Computed values

non-crystalline SiO₂ with 4.1 surface OH groups per square nanometer, reaction O-H* + Hf(MeCp)2Me(OMe) → O-Hf(MeCp)2Me* + MeOH (Hf(MeCp)2Me(OMe) = methoxo(methyl)bis(methylcyclopentadienyl)hafnium) at a full inhibitor layer of butylphosphonic acid (bound by BuPO3H2 + OH* → PC4H10O3* + H2O; 3.4 per nm²), 1.45 nm² cell, gas at 10 Pa | transition-state theory on ωB97M-V//r²SCAN+rVV10 (remark: not checked against measurements; a higher saddle may lie on the way; a spectator ligand has slipped on or left its metal; an unconfirmed saddle; one patch of a glass that a learned potential made; the slab has a lower form; with estimated vibrations) | log k (base 10, k in s⁻¹) for the surface reaction from the adsorbed state at 250 °C: -20.0